First-principles data

| Formula | Case | Functional | Remark | Adsorption energy with surface reaction, referenced to the gas-phase molecule (exothermic negative) [eV] |
|---|---|---|---|---|
| AlMe3 adsorbed on bare WC(0001), ending in W | coverage 1.14 per nm², reacted: split into AlC2H6 (on W) and CH3 (on W), 1 Al-C bond opened | r2SCAN+rVV10 | this method missed its lab check; counts from the monomer, though the vapour can be largely dimers; other products may be lower | -3.26 |
| acetylacetone (enol) adsorbed on dried amorphous SiO2, with strained, exposed Si and 1.4 free OH per nm² | coverage 0.69 per nm², reacted: split into C5H7O2 (on Si) and H (on O), 1 O-H bond opened | r2SCAN+rVV10 | this method missed its lab check; one small patch, and a learned potential made the glass; the surface is metastable, as it has a lower form; other products may be lower | -2.64 |